HSE06 predicts that a Ge substitutional on Al neighboring a N substitutional on O in α-aluminum oxide (lowest-energy configuration for each charge state) (remark: the supercell may bias an open shell's anisotropy; not checked against measurements) has a slope of defect formation energy vs. (001) biaxial tensile strain, charge state +1, Fermi level at VBM of -28 meV/%, a strain sensitivity of the defect formation energy under [100] uniaxial tensile stress, signed minimum over orientations (q = +1, Fermi level at VBM) of -30 meV/% and a maximum strain derivative of the defect formation energy over orientations, uniaxial tension along [100], charge state +1, Fermi level at the VBM of 1 meV/%.
DD-r2SCAN gives Sr on Hf's site next to W on Hf's site in HfZrO4 in Pc (an ordered alloy, in its lowest form at each charge) (remark: the supercell may bias an open shell's anisotropy; not checked against measurements) a slope of defect formation energy vs. (001) biaxial tensile strain, charge state -2, Fermi level at VBM of -217 meV/% and a strain coefficient of the formation energy for uniaxial stress along [100], tension positive, charge state q = -2, EF = VBM of -17 meV/%.
HSEsol predicts that a Sc substitutional on Zr neighboring a Ta substitutional on Zr in monoclinic zirconium dioxide in P2_1/c (lowest-energy configuration for each charge state) (remark: the supercell may bias an open shell's anisotropy; not checked against measurements) has a slope of defect formation energy vs. (001) biaxial tensile strain, charge state +1, Fermi level at VBM of 91 meV/% and a strain coefficient of the formation energy for uniaxial stress along [100], tension positive, charge state q = +1, EF = VBM of 49 meV/%.
DD-r2SCAN predicts that a S substitutional on O neighboring an interstitial Na atom in low quartz (silica) (lowest-energy configuration for each charge state) (remark: the supercell may bias an open shell's anisotropy; not checked against measurements) has a biaxial strain coefficient of the formation energy, (001) plane, tensile strain positive, charge state q = 0 of -184 meV/%, a dE_f/dε for uniaxial stress ∥ [100] (ε > 0 in tension, q = 0, min. over orientations) of -125 meV/% and a highest slope of formation energy vs. tensile strain among defect orientations, uniaxial stress along [100], charge 0 of -49 meV/%.
HSE06 gives a Ca substitutional on Ga neighboring a Mg substitutional on Ga in beta-gallium(III) oxide in C2/m (lowest-energy configuration for each charge state) (remark: the pair may not be bound; the supercell may bias an open shell's anisotropy; not checked against measurements) a slope of defect formation energy vs. (001) biaxial tensile strain, charge state -1, Fermi level at VBM of -298 meV/% and a strain coefficient of the formation energy for uniaxial stress along [100], tension positive, charge state q = -1, EF = VBM of -68 meV/%.
DD-r2SCAN gives a Si substitutional on Hf neighboring a Sn substitutional on Hf in m-hafnia (lowest-energy configuration for each charge state) (remark: the supercell may bias an open shell's anisotropy; not checked against measurements) a slope of defect formation energy vs. (001) biaxial tensile strain, charge state +1, Fermi level at VBM of 141 meV/% and a strain coefficient of the formation energy for uniaxial stress along [100], tension positive, charge state q = +1, EF = VBM of 56 meV/%.
DD-r2SCAN predicts that an Al substitutional on Sn neighboring an Al substitutional on Sn in rutile tin dioxide (lowest-energy configuration for each charge state) (remark: the supercell may bias an open shell's anisotropy; not checked against measurements) has a slope of defect formation energy vs. (001) biaxial tensile strain, charge state -1, Fermi level at VBM of 156 meV/% and a strain coefficient of the formation energy for uniaxial stress along [100], tension positive, charge state q = -1, EF = VBM of 31 meV/%.
r2SCAN predicts that N on O's site next to N on O's site in cubic Sc2O3 in Ia-3 (in its lowest form at each charge) (remark: the supercell may bias an open shell's anisotropy; not checked against measurements) has a biaxial strain coefficient of the defect formation energy ((001) plane, tensile positive), lowest value over all orientations, charge state +3, Fermi energy at the valence-band edge of -199 meV/%, a max. slope of formation energy vs. (001) biaxial tensile strain across orientational variants of the defect, q = +3, EF = VBM of -71 meV/%, a strain sensitivity of the defect formation energy under [110] uniaxial tensile stress, signed minimum over orientations (q = +3, Fermi level at VBM) of -81 meV/% and a maximum strain derivative of the defect formation energy over orientations, uniaxial tension along [110], charge state +3, Fermi level at the VBM of 18 meV/%.